single gas-phase pair of neutral Sn and Lu atoms, lowest of the calculated electronic states by scalar-relativistic r2SCAN -> energy of the next electron configuration found above the lowest (1.8 Å apart) 0.70 eV, energy of the next electron configuration found above the lowest (2 Å apart) 0.22 eV, energy of the next electron configuration found above the lowest (2.2 Å apart) 0.35 eV, energy of the next electron configuration found above the lowest (2.4 Å apart) 0.29 eV, energy of the next electron configuration found above the lowest (2.6 Å apart) 0.05 eV
reaction CrBr(g) → Cr(g) + Br(g) by ωB97M-V//ωB97X-D3(BJ) (remark: not checked against measurements; includes a large, rough spin-orbit shift) -> bond dissociation energy at 0 K 3.27 eV
a 4-atom Mo cluster on bare β-Si3N4(0001), unreacted with the surface by DFT (PBEsol) (remark: the same calculation in r2SCAN+rVV10 missed its lab check; an atom lies within the surface; the surface is metastable, as it has a lower form; the flat form isn't level) -> energy of the heaped or upright form less the flat-lying form -1.19 eV
gaseous BBr3(thf), name: tribromo(tetrahydrofuran)boron by binary-encounter-Bethe (BEB) theory on Hartree-Fock orbitals with an ωB97M-V threshold (remark: not checked against measurements) -> total electron-impact ionization cross section at 70 eV 24.3 Å², total electron-impact ionization cross section at 100 eV 23.3 Å², total electron-impact ionization cross section at 200 eV 18.1 Å², total electron-impact ionization cross section at 500 eV 10.4 Å², total electron-impact ionization cross section at 1000 eV 6.29 Å²
diamond cubic elemental silicon, nearest-neighbor Au_Si–F_i pair, charge 0, C1 symmetry, atom: the defect's F, with 1 Si as neighbours by DFT (r2SCAN) (remark: the ground state's spin is unsure; further local modes may be missing) -> on-site force constant (stiffest axis, with all other atoms held) 31.8 eV/Å², on-site force constant (middle axis, with all other atoms held) 0.94 eV/Å², on-site force constant (softest axis, with all other atoms held) 0.68 eV/Å²
a (111) superlattice of perovskite SrTiO3 and BaTiO3, 1 and 1 cation planes in turn, stress-free, space group R3m, pseudocubic axes a ≤ b ≤ c by DFT (LDA) (remark: not checked against measurements; the cell is polar, so this may be a frozen ferroelectric's response; omits the quantum motion that keeps real SrTiO3 non-polar) -> ionic polarization from formal charges 12.9 μC/cm²
gas-phase silylation WH2Cp2 + SiH4 → WH2(SiH3)Cp + CpH by r2SCAN-D4//ωB97X-D3(BJ) (remark: not checked against measurements; strong spin-orbit coupling is left out) -> transition-state enthalpy at 298 K (relative to the separated reactants, singlet path, step 1 of 2) 175.1 kJ/mol
formation of [Co(C3H4N2)(H2O)5]²⁺ from [Co(H2O)6]²⁺ and C3H4N2 in aqueous solution with release of H2O, ligand, in any protonation state: pyrazole by r2SCAN-D4/SMD//B3LYP-D4 with 12 explicit outer waters (remark: the same calculation in ωB97M-V/SMD missed its lab check; the method's mean absolute error on like measurements is 1.9 log units) -> log10 of the binding constant at 25 °C 3.2
HfSiO4 [I41/amd], vacancy of Si, net spin 2 μB at charge -2 and 1 μB at charge -3 by hybrid DFT (HSE06) (remark: one charge is never the lowest (negative U); the spin is unsure; such values missed their lab check) -> relaxation energy (charge -2, from the geometry of charge -3) 1.44 eV, Huang Rhys factor (charge -2, from the geometry of charge -3) 52, effective phonon energy (charge -2, along the -2/-3 configuration coordinate) 23 meV, relaxation energy (charge -3, from the geometry of charge -2) 1.47 eV, Huang Rhys factor (charge -3, from the geometry of charge -2) 54, effective phonon energy (charge -3, along the -2/-3 configuration coordinate) 23 meV
the gas-phase dissociation TaCl4(O2CH) → TaCl3(O2CH) + Cl by ωB97M-V//ωB97X-D3(BJ) (remark: not checked against measurements) -> bond dissociation energy at 0 K 3.75 eV
single gas-phase pair of neutral Rb and Xe atoms, spin treatment: unrestricted, state: lowest found by scalar-relativistic r2SCAN -> net number of unpaired spins (2.4 Å apart) 1, net number of unpaired spins (2.6 Å apart) 1, net number of unpaired spins (2.8 Å apart) 1, net number of unpaired spins (3 Å apart) 1, net number of unpaired spins (3.25 Å apart) 1, net number of unpaired spins (3.5 Å apart) 1
am-InGaZnO4, O atom (neighbours Ga at 1.94 Å (which has 4 O), In at 2.25 Å (4 O), In at 2.27 Å (4 O), In at 2.27 Å (6 O); 2.82 Å from the defect) at an O vacancy (charge +1; the missing O was bonded to 2 In and 1 Zn; nearest metals In at 1.9 Å, In at 2.2 Å, Zn at 2.5 Å, Ga at 3.4 Å and Ga at 3.6 Å) by DFT (r2SCAN) (remark: not checked against measurements; a learned potential made the glass; this form is never the stable one in HSE06) -> isotropic ¹⁷O hyperfine coupling -128 MHz, principal ¹⁷O hyperfine value (smallest in size) -104 MHz, principal ¹⁷O hyperfine value (middle in size) -105 MHz, principal ¹⁷O hyperfine value (largest in size) -175 MHz
gas-phase reaction Si(CH3)3(N(CH3)2) + SiH(OSiH3)3 → Si(CH3)3(Si(OSiH3)3) + HN(CH3)2, second reactant: a molecular model of a hydride; surface modeled: silica by transition-state theory with Eckart tunneling on PBE0-D3(BJ)//ωB97X-D3(BJ) (remark: not checked against measurements) -> log10 of the rate constant in cm³ molecule⁻¹ s⁻¹ (100 °C, high-pressure limit) -40.9, log10 of the rate constant in cm³ molecule⁻¹ s⁻¹ (200 °C, high-pressure limit) -35.7, log10 of the rate constant in cm³ molecule⁻¹ s⁻¹ (300 °C, high-pressure limit) -32.3, log10 of the rate constant in cm³ molecule⁻¹ s⁻¹ (400 °C, high-pressure limit) -29.9
(111)-oriented CoSi2 with a bare surface ending in the atomic planes Si, Co, Si, surface Si atom (bonded to 3 Co and 3 Si, and to O of the adsorbate; 0.1 Å below the adsorbate-free surface's top heavy atom) beside intact adsorbed MeOH, surface coverage 0.91 nm⁻² by r2SCAN+rVV10 -> shortest bond length Si-Co 2.26 Å, longest bond length Si-Co 2.27 Å, shortest bond length Si-Si 2.55 Å, longest bond length Si-Si 2.59 Å, bond length Si-O (to the adsorbate) 1.91 Å
Si(nPr)(OMe)3 adsorbed on bare Cu(111), coverage 0.67 × 10¹⁴ cm⁻², molecular state by rev-vdW-DF2 (remark: the same calculation in r2SCAN+rVV10 missed its lab check) -> adsorption energy (negative if bound) -0.94 eV
rock salt Zn0.67Mg0.33O with uncompensated vacancies on 2.08% of the O sites, fully relaxed, single Zn32Mg16O47 SQS by DFT (LDA) (remark: the same calculation in r2SCAN+rVV10 missed its lab check) -> energy relative to the wurtzite phase 61.9 meV per formula unit
(0001)-oriented GaN with NH2 (θ = 0.75) and NH3 (θ = 0.25) on separate top Ga atoms, after F-for-NH2 substitution at an areal density of 5.7 × 10¹⁴ cm⁻², reaction NH2(surface) + 1/2 F2(g) → F(surface) + 1/2 N2(g) + H2(g), 1.05 nm² supercell by RPBE//r2SCAN+rVV10 (remark: not checked against measurements; the polar slab has an unscreened field) -> mean reaction energy (from zero up to this coverage) -3.14 eV
the gas-phase ion-pair formation e⁻ + AlCl(SMe) → AlCl⁺ + SMe⁻ + e⁻ by ωB97M-V//ωB97X-D3(BJ) (remark: not checked against measurements) -> thermochemical threshold energy at 0 K 9.09 eV
scission of a ring bond in cyclo[CCCH2CH2CCCHCH]*, yielding CCH2CH2CCCHCHC*, on Ru(0001) by rev-vdW-DF2 (remark: not checked against measurements) -> reaction energy (each species adsorbed separately) -0.84 eV
MgO (magnesium monoxide) [Fm-3m], O_i, charge +1, spin 1/2, about C2h symmetry, nucleus: O with 1 O at 1.32 Å and 3 Mg at 1.95 to 2.12 Å, part of the defect and with the most spin, mean of 2 alike by DD-PBE0 on HSE06 geometries (remark: the sign means little, as η is near 1) -> quadrupole coupling eQVzz/h of ¹⁷O 15.1 MHz
clean Mo(110) surface, surface Mo atom (bonded to 10 Mo, and to C of the adsorbate; level with the adsorbate-free surface's top heavy atom; one of 2 alike) beside intact adsorbed aniline, surface coverage 0.89 nm⁻² by r2SCAN ΔSCF on r2SCAN+rVV10 geometries (remark: its lab check passed, but had no case like this) -> core-level Mo 3d5/2 binding energy (from the Fermi level, calibrated to one measured line) 227.70 eV, core-level Mo 3d5/2 binding-energy shift (relative to the substrate's own line) -0.20 eV, initial-state part of the Mo 3d5/2 shift (relative to the substrate's own line) -0.10 eV, final-state (screening) part of the Mo 3d5/2 shift (relative to the substrate's own line) -0.10 eV
O-vacancy defect in a-In-Ga-Zn-O of metal composition In:Ga:Zn = 4:1:1 (atomic), mean over 6 sites with 4 In around the O site, Fermi level at the conduction band minimum, against ½O2 by hybrid DFT (HSE06) (remark: a learned potential made the glass; not checked against measurements; some of its traps are shallow in r2SCAN, and may ionise in a larger cell) -> formation energy (charge 0) 3.36 eV
gaseous WCl5(NCO), name: pentachloro(isocyanato)tungsten by ωB97X-D3(BJ) -> zero-point energy 0.560 eV
an adlayer of atomic H on Ru/Si-terminated CsCl-type RuSi(110), 0.97 nm² cell by optB88-vdW//rev-vdW-DF2 (remark: not checked against measurements) -> mean formation energy per adsorbate (1.0 per nm², against H2(g)) -0.19 eV, mean formation energy per adsorbate (4.1 per nm², against H2(g)) -0.25 eV, mean formation energy per adsorbate (6.2 per nm², against H2(g)) -0.18 eV, mean formation energy per adsorbate (8.2 per nm², against H2(g)) -0.15 eV, mean formation energy per adsorbate (10.3 per nm², against H2(g)) -0.15 eV, mean formation energy per adsorbate (12.3 per nm², against H2(g)) -0.13 eV